Task: estimate the harmonic transition-state theory on optB88-vdW//rev-vdW-DF2 result for the surface reaction Co(PF3)4_ads → Co(PF3)3_ads + PF3_ads on CoSi2(111), Si termination (remark: the same calculation in rev-vdW-DF2 missed its lab check on barriers; the surface itself rearranges; the saddle is mainly another motion than the bond's breaking).
Answer: decadic logarithm of the forward rate coefficient in s⁻¹ at 200 °C 6.0, decadic logarithm of the forward rate coefficient in s⁻¹ at 300 °C 7.1 and decadic logarithm of the forward rate coefficient in s⁻¹ at 400 °C 7.9

Task: estimate the harmonic transition-state theory on optB88-vdW//rev-vdW-DF2 result for the MoSi2(10-11) surface reaction SiH2OH* → SiHOH* + H* (hexagonal crystal structure, Si-terminated slab) (remark: the same calculation in rev-vdW-DF2 missed its lab check on barriers; the surface itself rearranges; no saddle was found on the path).
Answer: decadic logarithm of the forward rate coefficient in s⁻¹ at 200 °C 12.5, decadic logarithm of the forward rate coefficient in s⁻¹ at 300 °C 12.9 and decadic logarithm of the forward rate coefficient in s⁻¹ at 400 °C 13.1